Simulation summary

HfSiC2 (space group #156)
functional: MACE-MPA-0+D3(BJ) (machine-learned potential)
lowest zone-center optical phonon frequency (negative if imaginary): -26.56 cm-1

ordered InGa0.5Al0.5S3 (space group #187)
functional: MACE-MPA-0 (machine-learned potential)
lowest zone-center optical phonon frequency (negative if imaginary): -83.55 cm-1

CdHgZnTe3 (space group #156), biaxially strained by -3.6% in the (0001) plane
functional: DFT (PBEsol)
lowest zone-center optical phonon frequency (negative if imaginary): 21.32 cm-1

Co2Pd (space group #164), biaxially strained by -2% in the (0001) plane
functional: DFT (PBEsol)
lowest zone-center optical phonon frequency (negative if imaginary): 97.95 cm-1

SnHfSi2O8 (space group #44)
functional: MACE-MPA-0 (machine-learned potential)
lowest zone-center optical phonon frequency (negative if imaginary): -143.9 cm-1

1T-titanium diselenide (space group #164), +1% biaxial strain in (0001), no Poisson relaxation
functional: PBE+D3(BJ)
lowest zone-center optical phonon frequency (negative if imaginary): 139.6 cm-1

Si7C3 (space group #160)
functional: PET-OMAD-S (machine-learned potential)
lowest zone-center optical phonon frequency (negative if imaginary): 99.97 cm-1

ordered LiTa0.5Nb0.5O3 (space group #146)
functional: DFT (PBEsol)
lowest zone-center optical phonon frequency (negative if imaginary): 144.3 cm-1
ε_∞ (isotropic average): 5.379
directionally averaged long-wavelength refractive index: 2.319
refractive index difference n_e − n_o: 0.004

GeSi2 (space group #119), biaxially strained by -0.5% in the (001) plane
functional: MACE-MPA-0 (machine-learned potential)
lowest zone-center optical phonon frequency (negative if imaginary): 105.5 cm-1

ordered W0.5Mo0.5SSe (space group #6), -4.5% biaxial strain in (001), no Poisson relaxation
functional: SevenNet-l3i5+D3(BJ) (machine-learned potential)
lowest zone-center optical phonon frequency (negative if imaginary): 111.0 cm-1

ordered Zr0.5Ti0.5N (space group #123), uniaxial strain ε = +0.5% along [001]
functional: DFT (PBE)
lowest zone-center optical phonon frequency (negative if imaginary): 218.1 cm-1

zincblende cobalt mononitride, uniaxial strain ε = -2.4% along [111]
functional: PET-OMAD-S (machine-learned potential)
lowest zone-center optical phonon frequency (negative if imaginary): 620.6 cm-1

sodium thioarsenite (Na3AsS3) (space group #161)
functional: DFT-LDA
lowest zone-center optical phonon frequency (negative if imaginary): 80.75 cm-1

SnGa2Te4, 2D form
functional: PET-OMat-S (machine-learned potential)
lowest zone-center optical phonon frequency (negative if imaginary): -32.91 cm-1

silver iodide (AgI) (space group #216), biaxially strained by -3% in the (001) plane
functional: DFT (PBE)
lowest zone-center optical phonon frequency (negative if imaginary): 90.17 cm-1

ordered In0.6Al0.4As0.6Sb0.4 (space group #160)
functional: PET-OMat-S (machine-learned potential)
lowest zone-center optical phonon frequency (negative if imaginary): 28.40 cm-1